First-principles data

AgCu₂Al₅ (Cm), Ga at the Al position (next to 3 Ag, 5 Al and 5 Cu), 1 in 15
functional: PBEsol
substitution energy: 0.18 eV